CrTa3Se8, atomically thin sheet / r²SCAN / calculated band gap 0.00 eV
SrBa2Si6 in P-1, V(Si)[0] defect (site 1 of 3), 36-atom cell / r²SCAN / mean outward NN displacement Δr around the defect -0.081 angstrom / maximum host-atom displacement 0.236 angstrom
Al4Sb2AsP in P-42m, Cd(Al) defect, 1 in 16 / PBE (remark: doubtful) / ΔE_sub 0.88 eV
HfTiO4 (hafnium titanate) in P21, (001) surface, 15.1 Å film / PBE / E_vac − E_VBM 4.36 eV
3C-SiC in F-43m, (110) surface, 10.9 Å film, hydrogen-capped / HSE06@PBE / calculated E_g^dir 2.843 eV [measured: bulk SiC (3C, F-43m): smallest direct gap 6.0 eV (298 K)]
Pt2GeSi(010) in P21/m, 5.5 Å film / PBEsol / WF 4.82 eV
alpha-cristobalite SiO2 in P41212, (001) surface, 8.8 Å film / HSE06@PBE / E_vac − E_VBM 9.48 eV [measured: SiO2 (amorphous): ionisation energy 9.4 eV]
Li2TaNbO6 in R3, neutral Li vacancy (site 1 of 2), 40-atom cell / PBEsol / total magnetic moment per cell 0.998 μ_B / max. atomic spin moment m_s 0.057 μ_B
SbAsN2, atomically thin sheet / PBE / E_vac − E_VBM 4.88 eV
RuSc2LaO6 in R3 / PBE / max. atomic spin moment m_s 0.863 μ_B
HfSSe in P-6m2, Cl substituting for Se, 1 in 8 / PBE+D3(BJ) (remark: doubtful) / near-Fermi-level density of states (DOS, window half-width ≈ 0.4 eV) 0.267 states/eV per atom
Co3Rh2Pt in P1 / PBEsol / magnetic moment per atom 1.14 Bohr magnetons per atom
tetragonal molybdenum disilicide / PBEsol / near-Fermi-level density of states (DOS, window half-width ≈ 0.4 eV) 0.123 states/eV per atom
CrTaO4 (chromium tantalate) in I41md, (110) surface, 4.6 Å film / HSE06 / EA 4.21 eV
Al5PAs4 in I-4 / SevenNet-0 (machine-learned potential) / frequency of the lowest Γ-point optical mode (negative values denote imaginary frequencies) 117.1 cm-1
Ca2NH (calcium nitride hydride) in P-3m1 / PBE / unit-cell parameter a 3.506 angstrom / unit-cell edge length c 6.167 angstrom / crystallographic density D_x 2.407 g/cm^3 / nearest-neighbor distance averaged over all atoms 2.474 angstrom / separation of the closest pair of atoms 2.395 angstrom